DFT results

According to RPBE, cubic TiSnBa2O6 (Fm-3m, no. 225) (remark: doubtful) has a directionally averaged hole effective mass (harmonic mean) of 1.148 m₀.

At the HSE06 level, the (110) surface of TiSnS4 (Imma) (7.6 Å film) shows a valence band maximum below the vacuum level of 6.7 eV.

At the PW91 level, a (11-20)-oriented surface of rhombohedral ZnScInO4 (R3m, no. 160) (d_slab = 8.5 Å) shows a calculated energy band gap of 2.0 eV.

At the PBEsol level, a neutral W-on-Re antisite (W_Re) (next to 9 Re and 3 W) in trigonal Re2W (P-3m1, no. 164) (24-atom host supercell) shows an average outward displacement of the defect's nearest neighbors of 0.015 Å and a maximum change in position of a host atom of 0.032 Å.

At the r2SCAN0 level, substitutional Ge on the P site (Ge_P) in SD-Li2PNO2 (1-in-6 replacement) shows a calculated largest Eg near the Fermi energy of 5.767 eV, a calculated highest occupied to lowest unoccupied eigenvalue gap of 1.688 eV, a total spin moment ms of the cell of 1 μB and a largest single-site spin moment (m_max) of 0.485 μB.

At the TPSS level, a neutral C vacancy (V_C) in trigonal Ge3C (P3m1, no. 156) (Ge-rich case, periodic cell with 36 atoms) (remark: doubtful: it includes the strain energy of another functional's geometry) shows an E_form of -0.8 eV.

According to HSE06@PBE, a (110)-oriented surface of tetragonal rutile SnO2 (d_slab = 6.7 Å) has a calculated smallest direct gap of 2.654 eV. When bulk SnO2 (tetragonal, P42/mnm) is measured, the band gap is 3.6 eV.

At the PBEsol level, cubic NaH (Fm-3m, no. 225) shows a mean high-frequency relative permittivity of 3.245, a n∞ (orientational average) of 1.801 and a Δn (ne − no) of 0.000. As measured, it has a refractive index of 1.47 (at 589 nm, 298 K).